amorphous In-Ga-Zn oxide (In:Ga:Zn = 1:3:2), Zn atom (bonded to 4 O; 3.08 Å from the defect) at interstitial H (charge +1; as a hydroxyl; nearest metals Ga at 2.4 Å, Zn at 2.6 Å, Ga at 2.7 Å, Ga at 2.9 Å and Zn at 3.0 Å) | LAK on r²SCAN geometries (remark: such values missed their lab check; a learned potential made the glass; the sign means little, as η is near 1) | electric quadrupole interaction constant C_Q(⁶⁷Zn): -8.1 MHz
amorphous In-Zn-O with In:Zn = 2:1, Zn atom (bonded to 5 O; to 4 O without the defect; 3.22 Å from the defect) at an O vacancy holding one H (charge -1; as H on metal; the missing O was bonded to 3 In; nearest metals In at 1.8 Å, In at 2.0 Å, In at 3.0 Å, In at 3.5 Å and Zn at 3.5 Å) | r2SCAN (remark: such values missed their lab check; a learned potential made the glass; it may ionize in a larger cell; metals trap two of the electrons, and in HSE06 such forms are almost never as stable as charge +1; includes a lasting rearrangement of the glass) | electric quadrupole interaction constant C_Q(⁶⁷Zn): -17.8 MHz | η<sub>Q</sub>: 0.73